[LDA] cadmium(II) chloride in R3̄m, (0001) biaxial strain, ε_∥ = +1.5%, ε_⊥ = 0: lowest optical phonon frequency at Γ (imaginary shown as negative) = 134.5 1/cm